Simulation summary

* TaWN$_{2}$ [No. 187]: PBEsol square-wire resistivity ρ (w = 8 nm, T = 300 K) 30.3 μΩ cm
* La2CeO4Se [P4/mmm]: HSE06 calculated band-gap energy 2.06 eV
* Ca$_{5}$Au$_{4}$Te$_{3}$ [No. 164]: r2SCAN+rVV10 volume per atom 27.6 Å³/atom
* BaPbF$_{6}$ [No. 148]: PBEsol calculated band-gap energy 3.30 eV
* Rh5Zn2GaB2 [P4/mbm]: a learned potential, quasi-harmonic to first order, on a structure that the potential relaxed and DFT didn't direction-averaged linear CTE at room temperature (MLIP) 9.8 ppm/K, mean linear thermal expansion coefficient from 300 to 1000 K predicted by a machine-learning potential 10.6 ppm/K, average Grüneisen parameter at room temperature from a machine-learning potential 2.12, MLIP-predicted isochoric thermal pressure coefficient at room temperature 6.32 MPa/K, linear thermal expansion coefficient along the a axis at room temperature from a machine-learning potential 11.0 ppm/K, b-axis CTE at room temperature (ML potential) 11.0 ppm/K
* Hg$_{2}$AsCl [No. 51]: r2SCAN+rVV10 formation energy per atom -0.35 eV/atom
* RbGaSn2O6 [C2/m]: r2SCAN density 5.67 g cm⁻³, energy relative to competing phases 20 meV/atom, cohesive energy 4.62 eV/atom
* Sr$_{2}$In [No. 139], NSP calculation: r2SCAN volume per atom 41.0 Å³/atom